Computed values

With r²SCAN, we obtain for PtLaO3 (No. 57) a mean force-constant self-term for La of 133 N/m, a mean force-constant self-term for Pt of 452 N/m and a mean force-constant self-term for O of 178 N/m.

Calculations on vanadium(III) oxyfluoride (No. 4) with r2SCAN+U yield a mean force-constant self-term for V of 321 N/m, a mean force-constant self-term for O of 229 N/m and a mean force-constant self-term for F of 123 N/m.

With r²SCAN, we obtain for Mg2(SeO3)F2 (Pnma) a mean force-constant self-term for Mg of 167 N/m, a mean force-constant self-term for Se of 586 N/m, a mean force-constant self-term for O of 254 N/m and a mean force-constant self-term for F of 116 N/m.

Calculations on Mg3MnS4 (P2/c) with r²SCAN yield a mean force-constant self-term for Mg of 76 N/m, a mean force-constant self-term for Mn of 65 N/m and a mean force-constant self-term for S of 105 N/m.

Calculations on WTeSe (No. 164) with r2SCAN+rVV10 yield a mean force-constant self-term for W of 316 N/m, a mean force-constant self-term for Te of 191 N/m and a mean force-constant self-term for Se of 187 N/m.

With r2SCAN+U, we obtain for AlFeO3 (No. 33) a mean force-constant self-term for Fe of 277 N/m, a mean force-constant self-term for Al of 362 N/m and a mean force-constant self-term for O of 254 N/m.

Calculations on AlPSe3S (No. 1) with r2SCAN+rVV10 yield a mean force-constant self-term for Al of 177 N/m, a mean force-constant self-term for P of 303 N/m, a mean force-constant self-term for Se of 137 N/m and a mean force-constant self-term for S of 156 N/m.

With r2SCAN+U, we obtain for MoSiP3O11 (No. 167) a mean force-constant self-term for Mo of 390 N/m, a mean force-constant self-term for Si of 778 N/m, a mean force-constant self-term for P of 1041 N/m and a mean force-constant self-term for O of 406 N/m.